Simulation summary

When monoclinic ordered In0.5Ga0.5Sb [No. 8] (Cm atomic arrangement) is calculated with PBEsol, the energy relative to the P1 order is 6.269 meV/atom. We ran GFN1-xTB (tight binding) on monoclinic ordered Ga0.5Al0.5As [No. 8] (Cm atomic arrangement) and found that its energy relative to the P1 order is 6.844 meV/atom.